Calculated properties

crystal  case  functional  calculated band gap [eV]
MgSn3O4  sheet  DFT-HSE06  3.43